Computed values

Q: What does r2SCAN+rVV10 give for the reaction [C6H5O3P]H* + MoCl5 → [C6H5O3P]MoCl4* + HCl at a full inhibitor layer of phenylphosphonic acid (bound by PhPO3H2 + OH* → PC6H6O3* + H2O; 3.6 per nm²) on amorphous Al2O3 with 7.2 OH per nm² (1.11 nm² cell) (remark: not checked against measurements; a chelated product may be lower; one patch of a glass that a learned potential made; the slab has a lower form)?
A: The reaction energy (from the separated reactants to the separated products) is 0.46 eV.

Task: estimate the optB88-vdW//r2SCAN+rVV10 result for an inhibitor layer of (dimethylamino)dimethyl(octyl)silane (bound by SiMe2(nOct)(NMe2) → SiC12H28N* + ½ H2) on bare TiN(100) surface (cell footprint 1.78 nm²) (remark: r2SCAN+rVV10 missed its lab check on layers' densities and losses; this layer may not form).
Answer: saturation coverage (until sites run out or further molecules gain over 0.5 eV less than the first) 1.1 molecules per nm²

Task: estimate the optB88-vdW//r2SCAN+rVV10 result for the reaction Hf(NMe2)4 → HfC8H24N4(H)* (in which the surface's O-H bond parts, with what it took from the surface in brackets; Hf(NMe2)4 = tetrakis(dimethylamido)hafnium) at a full inhibitor layer of p-toluidine (bound by toluidine + OH* → C7H8N* + H2O; 4.2 per nm²) on amorphous HfO₂ with 6.7 OH/nm² (cell footprint 1.19 nm²) (remark: not checked against measurements; a product has no bond to the surface, and might desorb; one patch of a glass that a learned potential made; other bonds change too).
Answer: reaction energy (from the separated reactants to the adsorbed products) 0.20 eV

Task: estimate the rev-vdW-DF2//r2SCAN+rVV10 result for the reaction [C3H4F3S]* + HfCl4 → Cl* + [C3H4F3S]HfCl3 at a full inhibitor layer of CF3C2H4SH (bound by CF3C2H4SH → C3H4SF3* + ½ H2; 6.1 per nm²) on bare tungsten(110) (cell footprint 1.48 nm²) (remark: not checked against measurements; a structure isn't fully relaxed; from a constrained structure, not a true saddle).
Answer: transition-state energy (relative to the separated reactants) 4.66 eV and activation barrier (from the adsorbed state) 4.92 eV

Task: estimate the transition-state theory on r2SCAN+rVV10 result for the reaction O-H* + Ru(tmm)(CO)3 → O-Ru(CO)3(tmm·H)* (Ru(tmm)(CO)3 = tricarbonyl(trimethylenemethane)ruthenium) at a full inhibitor layer of 1,3-diisopropylimidazol-2-ylidene (bound by IiPr + H* → C9H17N2*; 0.7 per nm²) on amorphous SiO₂ with 4.1 OH/nm² (1.45 nm² periodic slab, gas held at 10 Pa) (remark: not checked against measurements; one patch of a glass that a learned potential made; the product can fall back, so it assumes a further step that takes 1 s; the slab has a lower form; with estimated vibrations).
Answer: log10 of the net rate per site in s⁻¹, ignoring competing reactions (150 °C) -6.2, log10 of the net rate per site in s⁻¹, ignoring competing reactions (250 °C) -7.4 and log10 of the net rate per site in s⁻¹, ignoring competing reactions (350 °C) -8.5

Task: estimate the transition-state theory on r2SCAN+rVV10 result for HfCl4 adsorbed on a full inhibitor layer of acetone (bound by acetone → C3H5O* + ½ H2; 4.4 per nm²), less one molecule per cell, on bare ruthenium(0001) (1.57 nm² periodic slab, gas held at 10 Pa) (remark: not checked against measurements; with estimated vibrations).
Answer: log10 of the equilibrium fractional coverage by the intact molecule, ignoring reactions (250 °C) -0.8

Task: estimate the transition-state theory on r2SCAN+rVV10 result for the reaction [C4H9S]* + Hf(MeCp)2Me2 → Me* + [C4H9S]Hf(MeCp)2Me (Hf(MeCp)2Me2 = dimethylbis(methylcyclopentadienyl)hafnium) at a full inhibitor layer of butanethiol (bound by BuSH → C4H9S* + ½ H2; 6.1 per nm²) on bare Cu(111) (1.48 nm² cell, gas at 10 Pa) (remark: not checked against measurements; a structure isn't fully relaxed; a surface atom is drawn up, over an unknown barrier; an inhibitor lifts off the surface, over an unknown barrier; from a constrained structure, not a true saddle; its electronic state is in doubt; the final products' energy is unknown; with estimated vibrations).
Answer: log10 of the net rate per site in s⁻¹, ignoring competing reactions (150 °C) -48.5, log10 of the net rate per site in s⁻¹, ignoring competing reactions (250 °C) -39.7 and log10 of the net rate per site in s⁻¹, ignoring competing reactions (350 °C) -33.6